First-principles data

[TASK] Hf3Ir2CuInSb2 [Imm2, #44]: calculated Eg^dir − Eg (TASK) = 0.31 eV
[TASK] YAlGeO5 [Pbam, #55]: calculated Eg^dir − Eg (TASK) = 0.00 eV
[TASK] NdYB2N4 [P1, #1] (remark: 4f levels left out): calculated Eg^dir − Eg (TASK) = 0.04 eV
[TASK] tetragonal BaO2 [I4/mmm, #139]: calculated Eg^dir − Eg (TASK) = 0.00 eV
[TASK] SrAcAlTiO6 [P42/mmc]: calculated Eg^dir − Eg (TASK) = 0.00 eV
[TASK] LiScC [F-43m, #216]: calculated Eg^dir − Eg (TASK) = 0.00 eV
[TASK] LiCoSi2O6 [C2/c]: calculated Eg^dir − Eg (TASK) = 0.04 eV
[TASK] Li3Hf2ZrIr3Si3 [P3m1, #156]: calculated Eg^dir − Eg (TASK) = 0.26 eV
[TASK] Ta3N5 [Cmcm, #63]: calculated Eg^dir − Eg (TASK) = 0.23 eV
[TASK] SiBCP [Pmm2, #25]: calculated Eg^dir − Eg (TASK) = 0.10 eV
[TASK] Be2BPN4 [P21/c, #14]: calculated Eg^dir − Eg (TASK) = 0.19 eV
[TASK] SrNd2Ga2O7 [P21/c, #14] (remark: 4f levels left out): calculated Eg^dir − Eg (TASK) = 0.00 eV
[TASK] LaY3Hf2Ta2N10 [P1, #1]: calculated Eg^dir − Eg (TASK) = 0.00 eV
[TASK] Sc4InN5 [I4/m, #87]: calculated Eg^dir − Eg (TASK) = 0.53 eV
[TASK] Li2BaSrGa2N4 [P21/c, #14]: calculated Eg^dir − Eg (TASK) = 0.17 eV
[TASK] Ta2Co2GeSi [P-4m2, #115]: calculated Eg^dir − Eg (TASK) = 0.43 eV